formula & space group & system & theory & remark & E$_{f}$ [eV] \\
\hline
Ge4 Se1 Sn2 Te5 & Pm, monoclinic & neutral v$_{Te}$ center (site 3 of 5), 24-atom host supercell, chemical potentials taken from the elemental phases & r2SCAN & doubtful & 1.21 \\